Computed values

According to DFT (r2SCAN), U3Ni3Sn4 in I-43d has a DOS at the Fermi level (SOC included) of 1.05 per eV per atom.

At the DFT (r2SCAN) level, AcCu₃Rb₂F₁₂ in R-3m shows a DOS at the Fermi level (SOC included) of 0.04 per eV per atom.